Simulation summary

compound & symmetry & system & method & remark & result \\
\hline
trigonal nickel tin antimonide (NiSnSb$_2$) & P3m1 & (11$\bar{2}$0)-oriented surface, 6.1 Å film & PBEsol+DMFT & - & largest long-lived d-shell local moment in the paramagnetic state 0.168 μB; maximum instantaneous local moment of a d shell 0.960 μB; effective mass enhancement 1.200 \\
tetragonal LaMn$_2$BSi$_2$ & P4/mmm & N substitutional on B (N$_{B}$), 1 in 4 & PBEsol+DMFT & doubtful: the result may owe much to the strain of another method's geometry & largest long-lived d-shell local moment in the paramagnetic state 2.374 μB; maximum instantaneous local moment of a d shell 2.860 μB \\
tetragonal Fe-Co-Pt-Ni compound FeCoPtNi$_5$ & P4/mmm & neutral vacancy on the Fe sublattice (V$_{Fe}$), 32-atom cell & PBEsol+DMFT & - & largest long-lived d-shell local moment in the paramagnetic state 2.514 μB; maximum instantaneous local moment of a d shell 2.748 μB \\
monoclinic chromium palladium oxide (CrPd$_2$O$_6$) & C2/m & two-dimensional crystal, 2 layers & PBEsol+DMFT & - & largest long-lived d-shell local moment in the paramagnetic state 1.967 μB; maximum instantaneous local moment of a d shell 2.350 μB; effective mass enhancement 3.724 \\
orthorhombic tin zinc chromium selenide (SnZnCrSe$_4$) & Imma & Ga substitutional on Sn (Ga$_{Sn}$), 1 in 4 & PBEsol+DMFT & - & largest long-lived d-shell local moment in the paramagnetic state 3.501 μB; maximum instantaneous local moment of a d shell 3.689 μB \\
InCrO3 & Pnma & (100) surface, 10.7 Å film & PBEsol+DMFT & not the ground state & largest long-lived d-shell local moment in the paramagnetic state 2.905 μB; maximum instantaneous local moment of a d shell 3.045 μB \\
tetragonal Ta-Mn-Ir compound TaMnIr$_2$ & P4/mmm & - & PBEsol+DMFT & - & largest long-lived d-shell local moment in the paramagnetic state 1.976 μB; maximum instantaneous local moment of a d shell 2.658 μB \\
rhombohedral La-Mn-Al compound LaMnAl$_3$ & R$\bar{3}$m & Mg substitutional on Mn (Mg$_{Mn}$), 1 in 7 & PBEsol+DMFT & - & largest long-lived d-shell local moment in the paramagnetic state 0.196 μB; maximum instantaneous local moment of a d shell 1.847 μB \\